{"formula": "Pt₅Ni₄", "sg": "C2/m, monoclinic", "xc": "PET-OMat-S (machine-learned potential)", "remark": "without LO-TO splitting", "highest zone-center phonon frequency [cm⁻¹]": 209}
{"formula": "cubic quadruple perovskite LaMn₇O₁₂", "case": "under 6 GPa", "xc": "r²SCAN", "lattice constant a [Å]": 7.394, "density [g/cm³]": 5.878, "mean distance to the nearest neighbour [Å]": 1.972, "shortest distance from La to its first shell of neighbours [Å]": 2.632, "longest distance from La to its first shell of neighbours [Å]": 2.632, "change in volume [%]": -2.701}
{"formula": "AsSeF", "sg": "P2₁, monoclinic", "xc": "SevenNet-0+D3(BJ) (machine-learned potential)", "shear modulus (Hill average) [GPa]": 5.00, "Young's modulus (Hill average) [GPa]": 12.91, "Poisson's ratio (Hill average)": 0.290}
{"formula": "TiPd2In", "sg": "P4/mmm", "xc": "PBEsol", "bulk modulus [GPa]": 147}
{"formula": "KFeO3", "sg": "Pm-3m", "xc": "HSE06", "calculated band gap [eV]": 0.00}
{"formula": "FeNi₂Pd₂Cu₃", "sg": "P4mm, tetragonal", "xc": "PET-OMat-S (machine-learned potential)", "volume [Å³ per atom]": 12.5}
{"formula": "lanthanum yttrium oxide (LaYO₃)", "sg": "R-3, rhombohedral", "case": "R-3 chemical order, 50% hetero-pairs", "xc": "r²SCAN", "formation energy [eV per atom]": -3.76}
{"formula": "K2NiF4-type Ca2SiO4", "sg": "I4/mmm", "case": "at 8 GPa", "xc": "PBEsol", "mean electron effective mass [electron masses]": 0.58}
{"formula": "Hf5RhCo4", "sg": "P4/mmm", "xc": "r²SCAN", "volume [Å³ per atom]": 15.6}
{"formula": "ThPb", "sg": "I41/amd", "xc": "WC", "calculated band gap [eV]": 0.00}
{"formula": "ZrAu2Al", "sg": "P63/mmc", "case": "-2.4% biaxial strain in the (0001) plane", "xc": "EAM (force field)", "energy relative to the unstrained cell [meV/atom]": 9.154, "mean in-plane stress, positive in tension [GPa]": -3.048}
{"formula": "RuCuAl4", "sg": "P4/mmm", "case": "+1.5% biaxial strain in the (001) plane", "xc": "r²SCAN", "remark": "doubtful", "energy relative to the unstrained cell [meV/atom]": 3.565}
{"formula": "NbV2Si6", "sg": "C222", "case": "on the lattice of NbV2Ge6", "xc": "r²SCAN", "density of states within about 0.2 eV of the Fermi level [states/eV per atom]": 0.491}
{"formula": "C₆H₁₀Br₂HgN₂S₄", "sg": "P-1, triclinic", "case": "under 3 GPa", "xc": "r2SCAN+D3(BJ)", "mean electron effective mass [electron masses]": 2.08}
{"formula": "tetragonal lead(II) oxide", "case": "uniaxially strained by -1% along [100]", "xc": "rVV10", "mean electron effective mass [electron masses]": 0.30}
{"formula": "BaAs2F8", "sg": "C2/m", "xc": "r2SCAN+D3(BJ)", "volume [Å³ per atom]": 14.6}
{"formula": "In₅AlAs₃Sb₃", "sg": "Amm2, orthorhombic", "xc": "HSE06", "density of states within about 0.4 eV of the Fermi level [states/eV per atom]": 0.284}
{"formula": "TiCo₈", "sg": "I4/mmm, tetragonal", "case": "uniaxially strained by -1.6% along [001]", "xc": "PBEsol", "volume [Å³ per atom]": 10.7}
{"formula": "Ni₅In₂", "sg": "Cccm, orthorhombic", "case": "(001)-plane biaxial strain: -1.5%", "xc": "HSE06", "calculated band gap [eV]": 0.00}
{"formula": "BaIrO2", "sg": "Cmcm", "case": "+2% biaxial strain in the (010) plane", "xc": "rVV10+SOC", "calculated band gap [eV]": 0.00}
{"formula": "ScNi₂Si₃", "sg": "I4/mmm, tetragonal", "case": "uniaxially strained by +3% along [100]", "xc": "r²SCAN", "lattice constant c [Å]": 23.19, "density [g/cm³]": 4.775, "mean distance to the nearest neighbour [Å]": 2.348, "shortest distance from Sc to its first shell of neighbours [Å]": 2.908, "longest distance from Sc to its first shell of neighbours [Å]": 3.040, "mean transverse strain [%]": -0.596}
{"formula": "ZrSn2O6", "sg": "P-31m", "xc": "HSE06", "calculated band gap [eV]": 4.97}
{"formula": "SiGe₂", "sg": "Fddd, orthorhombic", "xc": "PBEsol", "density of states within about 0.2 eV of the Fermi level [states/eV per atom]": 0.446}
{"formula": "Rb₂ZnHgF₆", "sg": "Fm-3m, cubic", "xc": "LDA", "mean electron effective mass [electron masses]": 0.41}
{"formula": "Ni₂AgAl₄", "sg": "R3m, rhombohedral", "xc": "r2SCAN+rVV10", "remark": "doubtful: it includes the strain energy of another functional's geometry", "formation energy [eV per atom]": -0.15}
{"formula": "Cu₂ZnGeTe₄", "sg": "Ama2, orthorhombic", "case": "uniaxially strained by +0.75% along [010]", "xc": "SG4", "volume [Å³ per atom]": 26.6}
{"formula": "Zr2Sn3Se10", "sg": "C2/m", "xc": "rev-vdW-DF2", "volume [Å³ per atom]": 26.1}
{"formula": "Sc₂Pd₄ZnIn", "sg": "R-3m, rhombohedral", "case": "(11-20)-plane biaxial strain: -0.75%", "xc": "r²SCAN", "lattice constant a [Å]": 4.531, "lattice constant c [Å]": 22.19, "density [g/cm³]": 8.722, "mean distance to the nearest neighbour [Å]": 2.699, "shortest distance from Zn to its first shell of neighbours [Å]": 2.679, "longest distance from Zn to its first shell of neighbours [Å]": 2.781}
{"formula": "Mo₂GaC", "sg": "R3m, rhombohedral", "xc": "PBEsol", "volume [Å³ per atom]": 12.9}
{"formula": "C₁₈H₁₀Cl₂O₂Te₂", "sg": "P2₁/c, monoclinic", "xc": "HSE06+D3", "mean distance from the Te site to its 2 nearest neighbours [Å]": 2.083}
{"formula": "InMnGaBr₆", "sg": "P312, trigonal", "xc": "LDA", "formation energy [eV per atom]": -0.91}
{"formula": "VAu₆Zn", "sg": "P4/mmm, tetragonal", "xc": "rMS-RPBEl", "remark": "doubtful: it includes the strain energy of another functional's geometry", "formation energy [eV per atom]": -0.10}